DFT results

- bismuth telluride chloride, 2D slab: SevenNet-0 (machine-learned potential) lowest zone-center optical phonon frequency (negative if imaginary) 58.44 1/cm